Calculated properties

crystal	space group	case	functional	remark	result
ScZrRuIn	No. 99	-	PET-MAD-S 1.6 (machine-learned potential)	-	elastic stiffness constant C44 41.54 GPa; Poisson's ratio νH in the Hill approximation 0.297; polycrystalline longitudinal elastic wave velocity vl 4.215 km/s; polycrystalline shear wave velocity 2.266 km/s; elastic Debye temperature θD 278.0 K
In2AlN3	No. 8	-	LDA	doubtful: it includes the strain energy of another functional's geometry	E_f -0.65 eV/atom
Rb2MgH4	No. 139	-	MACE-MPA-0 (machine-learned potential)	-	bulk modulus 24 GPa
Rb3ReH6	Fm-3m	-	PBEsol	-	bulk modulus 24 GPa
Ca4ZnTe4S	No. 71	-	PET-MAD-S 1.6 (machine-learned potential)	-	G_VRH 19.64 GPa; VRH Young's modulus 51.32 GPa; Poisson's ratio νH in the Hill approximation 0.307; polycrystalline longitudinal elastic wave velocity vl 4.013 km/s; polycrystalline shear wave velocity 2.118 km/s; elastic Debye temperature θD 229.1 K
OsCl4 (osmium tetrachloride)	No. 65	-	HSEsol	-	largest local magnetic moment (spin contribution) 1.476 μB
Ag2Sb2SeS5	Cm	-	LAK	-	DOS within ~0.2 eV of EF 0.470 states/eV per atom
Sr3ZrTi2O9	No. 65	at 6 GPa	vdW-DF3-opt1	-	electron effective mass m* 0.59 m0